Calculated properties

crystal	space group	case	method	result
ordered In₀.₅Ga₀.₅Se	R3m	+2% biaxial strain parallel to (0001)	PBE+D3(BJ)	strain-induced change in total energy 5.360 meV per atom; mean in-plane stress (negative in compression) 1.578 GPa
GeSi₂O₆	C2	shear strain of +3% between the [100] and [010] directions	rigid-ion Morse (force field)	strain-induced change in total energy 1.367 meV per atom; shearing stress 1.062 GPa
barium hafnium titanium oxide (Ba₃HfTi₂O₉)	P4/mmm	+2% [001] uniaxial strain, lateral dimensions fixed	MACE-MPA-0 (machine-learned potential)	strain-induced change in total energy 4.688 meV per atom; longitudinal stress in uniaxial tension (+) or compression (−) 5.286 GPa
wurtzite zinc(II) sulfide	P6₃mc	-2.4% biaxial strain parallel to (112̄0)	GGA-PBE	strain-induced change in total energy 9.715 meV per atom; mean in-plane stress (negative in compression) -3.074 GPa